Q: What does r2SCAN+rVV10 give for SiP (R3m)?
A: The density is 2.38 g/cm³, the energy above competing phases is -39 meV/atom and the cohesive energy is 4.35 eV/atom.
Experimentally, SiP (Cmc21) has a density of 2.4 g/cm³ (powder).

Task: estimate the DFT (r2SCAN) result for SrBeSbF (P4/nmm, #129).
Answer: density 4.91 g/cm³, energy above competing phases 29 meV/atom and cohesive energy 4.13 eV/atom

Task: estimate the DFT (r2SCAN) result for MnO (I4̄m2, #119).
Answer: density 4.62 g/cm³, energy above competing phases -74 meV/atom and cohesive energy 4.95 eV/atom
In the lab, MnO (Fm-3m) shows a cohesive energy of 4.742 eV per atom (298 K). In the lab, MnO (manganosite, Fm-3m) shows a density of 5.36 g/cm³.

Q: What does DFT (r2SCAN) give for Sr₂HfGeO₆ (I4/m, #87)?
A: The density is 7.06 g/cm³, the energy above competing phases is 7 meV/atom and the cohesive energy is 6.17 eV/atom.

Task: estimate the DFT (r2SCAN) result for SiN₂ (Pa3̄, #205).
Answer: density 4.26 g/cm³, energy above competing phases 375 meV/atom and cohesive energy 5.37 eV/atom

Q: What does DFT (r2SCAN) give for PbSi₂O₆ (P3̄1m, #162)?
A: The density is 6.83 g/cm³, the energy above competing phases is 66 meV/atom and the cohesive energy is 5.51 eV/atom.

Task: estimate the DFT (r2SCAN) result for Cu₆Zn₂Al (P3̄m1, #164).
Answer: density 8.19 g/cm³, energy above competing phases 14 meV/atom, cohesive energy 3.45 eV/atom and states at Fermi level 0.26 per eV per atom

Task: estimate the DFT (r2SCAN) result for Ag₂ZnSiTe₄ (I4̄, #82).
Answer: density 5.69 g/cm³, energy above competing phases -7 meV/atom and cohesive energy 2.85 eV/atom

Q: What does DFT (r2SCAN) give for YIrGe (Pnma, #62)?
A: The density is 10.49 g/cm³, the energy above competing phases is -34 meV/atom, the cohesive energy is 6.06 eV/atom and the states at Fermi level is 0.32 per eV per atom.

Q: What does DFT (r2SCAN) give for NaLi4F5 (Immm)?
A: The density is 2.69 g/cm³, the energy above competing phases is 38 meV/atom and the cohesive energy is 4.26 eV/atom.

Task: estimate the DFT (r2SCAN) result for Pd4GaTh2O3 (I4/mmm).
Answer: density 10.52 g/cm³, energy above competing phases 105 meV/atom, cohesive energy 6.14 eV/atom and states at Fermi level 0.07 per eV per atom

Q: What does r2SCAN+U give for CoGa(BO₃)₂ (R3̄, #148)?
A: The density is 4.98 g/cm³ and the energy above competing phases is 29 meV/atom.

Task: estimate the r2SCAN+U result for MoO₂F (I4/m, #87).
Answer: density 4.48 g/cm³ and energy above competing phases 43 meV/atom

Q: What does hybrid DFT (HSE06) give for LuWB₄ (P6/mmm, #191)?
A: The density is 11.58 g/cm³ and the energy above competing phases is 108 meV/atom.

Task: estimate the DFT (r2SCAN) result for AgHgZnInSeS3 (P2221).
Answer: density 5.67 g/cm³, energy above competing phases 35 meV/atom and cohesive energy 2.89 eV/atom

Q: What does r2SCAN+U give for Cd₃MnO₄ (Pmn2₁, #31)?
A: The density is 6.10 g/cm³, the energy above competing phases is 65 meV/atom and the states at Fermi level is 0.02 per eV per atom.